At the harmonic transition-state theory on RPBE//rev-vdW-DF2 level, the decomposition of surface-bound CH3CH2OH to surface-bound CH2CH2OH and H on Mo(110) with 10.7 coadsorbed F atoms per nm² (in-plane cell area 1.12 nm²) (remark: the layer has a lower arrangement that the search missed; the layer rearranges into a higher form than its reference, and a lower one may exist) shows a 200 °C forward rate constant, log10(k/s⁻¹) of -0.5, a 300 °C forward rate constant, log10(k/s⁻¹) of 1.7, a 400 °C forward rate constant, log10(k/s⁻¹) of 3.2 and a log₁₀(k_−1/s⁻¹), reverse step, per site with θ = 1 for each reacting adsorbate, T = 300 °C of 3.5. At the harmonic transition-state theory on rev-vdW-DF2 level, hydrogen transfer from adsorbed SiH3N(C(CH3)(NCH3))(CH3) to the Ru(10-15) surface leaving adsorbed SiH2N(C(CH3)(NCH3))(CH3) (remark: this method missed its lab check on barriers; it probably has a faster way to split) shows a log₁₀(k_−1/s⁻¹), reverse step, per site with θ = 1 for each reacting adsorbate, T = 300 °C of 9.7 and a reactive sticking coefficient at 300 °C (log10) of 0.0. According to ωB97M-V//ωB97X-D3(BJ), the homogeneous gas-phase protolytic reaction between MoO2F2 and HI producing MoO2FI and HF has an Eckart tunnelling correction κ for the highest-energy TS at 100 °C of 1.5, an Eckart tunnelling correction κ for the highest-energy TS at 200 °C of 1.3, an Eckart tunnelling correction κ for the highest-energy TS at 300 °C of 1.2 and an Eckart tunnelling correction κ for the highest-energy TS at 400 °C of 1.1. According to r2SCAN-D4//ωB97X-D3(BJ), the gas-phase dissociative electron attachment e⁻ + RhCp(CO)(PMe3) → Rh(CO)(PMe3) + Cp⁻ (remark: not checked against measurements) has an E_th (thermochemical, 0 K) of 2.14 eV. According to LAK on r2SCAN geometries, an O atom (bonded to 1 Ga and 3 Zn; 3.59 Å from the defect) at an O vacancy holding two H (charge +2; as one H on metal and a hydroxyl; the missing O was bonded to 2 In, 1 Ga and 1 Zn; nearest metals Ga at 1.7 Å, Zn at 2.2 Å, In at 2.3 Å, In at 2.3 Å and In at 3.7 Å) in non-crystalline InGaZnO4 formed by cooling at 270 kelvin per picosecond (remark: such values missed their lab check; a learned potential made the glass) has a C_Q(¹⁷O) of -4.11 MHz. At the rev-vdW-DF2 on r2SCAN+rVV10 geometries level, one H2 molecule in organosilicate glass (SiCOH) with CH2 as a quarter of its bridges (modelled as Si32C16O48H32) (at one cell's bottleneck, centred 1.87 Å from the nearest atom of the undisturbed glass, closest contact H to H 1.93 Å) (remark: not checked against measurements; the glass is a bond-switching model) shows a permeation barrier (highest point on the lowest-barrier path through the glass, relative to the free gas) of 0.09 eV and a bottleneck energy of the easiest diffusion path through the glass, relative to the most stable site of 0.20 eV. At the DFT-HSE06 level, a defect pair of a Ge atom occupying an Al lattice site and the Al vacancy (Ge_Al–V_Al) in sapphire (Al2O3) (charge 0, spin 1, about C1 symmetry, nucleus: Al with 6 O at 1.79 to 2.04 Å, 1.94 Å from the atom with the most spin, mean of 2 alike) (remark: the ground state is unsure; the isotropic part lacks core polarization) shows an isotropic ²⁷Al HFCC of -7.96 MHz and a ²⁷Al anisotropic hyperfine constant b (A∥ = a + 2b) of 0.68 MHz. According to RPBE//rev-vdW-DF2, the reaction Co(CH3N(CH2)CH2CH2N(CH3)CH3)* → Co* + CH3N(CH2)CH2CH2N(CH3)CH3* on Co/Si-terminated CoSi(100) (remark: this method puts whole depositions too far uphill) has a reaction energy relative to isolated adsorbed species, without coadsorbate interactions of 0.78 eV. At the RPBE at r2SCAN's lattice level, a defect pair of the Hf vacancy and the H interstitial (V_Hf–H_i) in hafnon (HfO4Si) (defect charge -3, C1 point symmetry) shows a bond length r(H–O) in the defect centre of 0.982 angstrom and a H···A distance (A = nearest acceptor faced by the defect H, here O) of 2.105 angstrom. According to TASK, V_O–2H complex near the interface of a-HfO2 on a-In2O3 (0.0 Å into the a-HfO2 from interface 1) (remark: one site in one model; shallow levels aren't counted; the passivant doesn't stay bonded at the defect; a nearby site is lower; a lower state of another sort isn't counted; its depth differs with its charge) has an equilibrium charge state for E_F = E_VBM of a-In2O3 of 4 e and an equilibrium defect charge in the n-type limit, E_F = E_C of amorphous In2O3 of 2 e. At the r2SCAN+rVV10 level, the etch step (*O)3Si(OH) + HF(g) + HF(g) → (*O)3SiF + HF(g) + H2O(g) (HF replacing OH, with a second HF as the proton's relay) on α-quartz SiO2(10-10) with 7.6 vicinal silanols per nm² (simulation cell of 1.31 nm²) shows a post-reaction outward dipole of the simulation cell minus that of the pre-reaction surface (any gas-phase product excluded) of 0.01 e Å. At the HSE06 on r2SCAN geometries level, β-Ga2O3 (C2/m) with 4.17% Ge occupancy of the Ga sublattice (N_Ge = 1.6×10²¹ cm⁻³) (neutral dopant in a periodic supercell, site coordinated by 4 O, undoped r2SCAN lattice parameters, C_s site symmetry, without SOC) (remark: not checked against measurements; another form is close in energy, and other methods may prefer it) shows an electron Fermi energy referenced to the conduction band edge of 1.409 eV. At the HISS + transition-state theory with a kT/h prefactor level, an O vacancy near the interface of HfO2 on Si(001) (1.1 Å into the amorphous HfO2 from interface 1, the upper (001) face of Si against HfO2, total charge +1, reaction: H in the O vacancy → the vacancy + H on a nearby anion) (remark: one path at one site in one model; the products have a lower arrangement; not checked against measurements) shows a log10(k_reverse [s⁻¹]) at 125 °C, incl. ZPE of -1.6 and a log10(k_reverse [s⁻¹]) at 400 °C, incl. ZPE of 4.5. According to r2SCAN+rVV10, the noncentrosymmetric orthorhombic Pca2₁ polymorph of ZrO2 ((101)-oriented film, ε = -1% (biaxial), monodomain, x1 along the long cell axis, x3 along P referenced to fluorite) (remark: not checked against measurements) has a 33 component of the piezoelectric stress tensor e of -1.81 C/m², a 31 component of the piezoelectric stress tensor e of -1.54 C/m², a 32 component of the piezoelectric stress tensor e of -2.09 C/m², a 15 component of the piezoelectric stress tensor e of -0.24 C/m² and a 24 component of the piezoelectric stress tensor e of 0.71 C/m². According to ωB97X-D3(BJ), gaseous W(CO)5(PH3)⁺ (doublet, cation of: pentacarbonyl(phosphine)tungsten) has a central atom–ligand distance d(W–C) of 2.097 angstrom, an interatomic distance d(W-P) of 2.514 angstrom, a min ∠C-W-C of 84 deg, a largest ∠C–W–C of 179 deg, a smallest C–W–P bond angle of 89 deg and a maximum C-W-P angle of 178 deg. According to r2SCAN + a Boltzmann size-effect model, L12 InMg3 (monocrystalline with (110) top facet, current flow along [001], zero surface specularity) (remark: not checked against measurements; its bulk resistivity comes from a calculation that missed its lab check) has a 295 K resistivity of a square nanowire, 5 nm × 5 nm cross-section of 24.6 micro-ohm cm, a 295 K resistivity of a square nanowire, 10 nm × 10 nm cross-section of 15.3 micro-ohm cm and a 295 K resistivity of a square nanowire, 20 nm × 20 nm cross-section of 10.6 micro-ohm cm.